First-principles data

In experiments on unstrained PdSe2 (distorted pyrite-type orthorhombic, Pbca), the density is 6.77 g/cm³. pyrite PdSe2 (-1.6% uniaxial strain along [110]) was studied in GGA-PBEsol, where its mass density equals 7.568 g/cm^3, its nearest-neighbor distance averaged over all atoms equals 2.489 angstrom, its minimum distance from Pd to its nearest neighbors equals 2.548 angstrom, its longest Pd bond length in the first coordination shell equals 2.585 angstrom and its average lateral strain equals 0.624 %.